Simulation summary

r2SCAN+rVV10 gives γ′-Cu3Al(021) on top of NaCl-type ThGe(100) a work of separation of 2.40 J/m², a shortest distance across of 2.36 Å and a contact potential of 1.01 eV.